Computed values

crystal, symmetry, case, functional, result, measured
LiAgGeO3, Pmm2, +1% uniaxial strain along [001], DFT-PBE, atomic volume 14 Å³/atom, -
gallium phosphide (GaP), -, -, DFT-PBEsol, unit cell dimension a 5.437 angstrom; mass per unit volume 4.162 g/cc; average nearest-neighbour interatomic distance 2.354 angstrom, "a = 5.45 Å (zincblende, 300 K), density = 4.13 g/cm³ (zincblende, 300 K)"